Simulation summary

Task: estimate the PET-OMat-S (machine-learned potential) result for the BaAgVTe<sub>3</sub> (010) surface [P2<sub>1</sub>/m] (thickness t = 8.5 Å).
Answer: surface energy per unit area 0.31 J/m2